Ti3Al (space group Fm-3m); DFT-LDA; magnetic moment 0.2 μB/atom
ZrTaSiGe (space group Pmmm); optB88-vdW; density of states within about 0.2 eV of the Fermi level 0.469 states/eV per atom
TiSiC₂ (space group R3m), -1.6% axial strain in the [0001] direction; DFT (PBE); calculated band gap 1.3 eV
FeMgZnH₆ (space group F4̄3m); DFT (PBE); formation energy -0.1 eV/atom